Simulation summary

Task: estimate the r²SCAN+rVV10 result for C6H14Cl6N2Pt (R-3m, #166).
Answer: computed minimum vertical band gap in the presence of SOC 2.09 eV

Q: What does DFT-r2SCAN give for SnSrN2 (I-42d, #122)?
A: The computed minimum vertical band gap in the presence of SOC is 1.59 eV.

Q: What does DFT-r2SCAN give for ScAuSrS3 (Pnma, #62)?
A: The computed minimum vertical band gap in the presence of SOC is 0.25 eV.

Q: What does r²SCAN+rVV10 give for KCsSiTeS2 (C2/m, #12)?
A: The computed minimum vertical band gap in the presence of SOC is 2.39 eV.

Q: What does r²SCAN+rVV10 give for AlAgRb2Sb2 (Ibam, #72)?
A: The computed minimum vertical band gap in the presence of SOC is 0.41 eV.

Task: estimate the DFT-r2SCAN result for TlBa2AcO5 (Cmc21).
Answer: computed minimum vertical band gap in the presence of SOC 1.67 eV

Q: What does r²SCAN+rVV10 give for AuBiS2 (P1, #1)?
A: The computed minimum vertical band gap in the presence of SOC is 0.75 eV.

Task: estimate the r²SCAN+rVV10 result for Cd6Sr11Sb12 (C2/m, #12).
Answer: computed minimum vertical band gap in the presence of SOC 0.46 eV

Q: What does DFT-r2SCAN give for NbAc2NaO6 (P2_1/c, #14)?
A: The computed minimum vertical band gap in the presence of SOC is 4.15 eV.

Q: What does DFT-r2SCAN give for KPbPO4 (Pnma)?
A: The computed minimum vertical band gap in the presence of SOC is 4.15 eV.

Task: estimate the r²SCAN+rVV10 result for KNaGa2I4 (P2/m).
Answer: computed minimum vertical band gap in the presence of SOC 2.67 eV

Q: What does DFT-r2SCAN give for HgBaO2 (P6_322, #182)?
A: The computed minimum vertical band gap in the presence of SOC is 2.87 eV.

Q: What does r²SCAN+rVV10 give for BiCaNa (P-62m, #189)?
A: The computed minimum vertical band gap in the presence of SOC is 0.39 eV.

Task: estimate the DFT-r2SCAN result for PbCa6O8 (Fm-3m, #225).
Answer: computed minimum vertical band gap in the presence of SOC 2.58 eV

Q: What does r²SCAN+rVV10 give for PaNaS3 (R-3, #148)?
A: The computed minimum vertical band gap in the presence of SOC is 2.10 eV.

Q: What does DFT-r2SCAN give for OsYH5 (Cmcm, #63)?
A: The computed minimum vertical band gap in the presence of SOC is 1.77 eV.